Calculated properties

According to PBEsol ΔSCF on r2SCAN geometries, a Sr vacancy defect in tetragonal TiSrO₃ (charge -2, atom: Sr with 12 O at 2.66 to 2.90 Å, 3.9 Å from the defect) (remark: such values missed their lab check, which had only other elements) has a Sr 3d core-level shift relative to the perfect crystal of 0.12 eV.